Calculated properties

* one Br atom filling a single Ni vacancy 4.3 Å beneath the Al-terminated (100) facet of NiAl: rev-vdW-DF2 (remark: run without spin, though it may be magnetic) h_Br above the clean-surface top atomic plane -3.95 Å, deviation of the bromine atom from the regular lattice position 0.35 Å, minimum Br–Ni interatomic distance 2.61 Å, minimum Br–Al interatomic distance 2.66 Å, Bader charge of the bromine atom -1.06 e, maximum host-atom displacement 0.46 Å